First-principles data

r2SCAN predicts that rhombohedral K3HgRu4O12 in R3 has a net magnetic moment of 0.01 μB/atom.
r2SCAN predicts that Li3YN2 in Ia-3 has a net magnetic moment of 0.00 μB/atom.
r2SCAN predicts that hexagonal La2Y3Ge3 in P6_3/mcm has a net magnetic moment of 0.00 μB/atom.
r2SCAN gives hexagonal Zr5Mo2Ge2C6 in P6_3/mmc a net magnetic moment of 0.00 μB/atom.
r2SCAN gives cubic VCoPo in F-43m a net magnetic moment of 0.67 μB/atom.
rev-vdW-DF2 gives orthorhombic LaSb2Se in Cmcm a net magnetic moment of 0.00 μB/atom.
r2SCAN+rVV10 gives tetragonal TiGeO4 in I-4m2 a net magnetic moment of 0.00 μB/atom.
r2SCAN gives tetragonal Ni7Zn4Te2 in P4mm (remark: the magnetic order is undecided) a net magnetic moment of 0.03 μB/atom.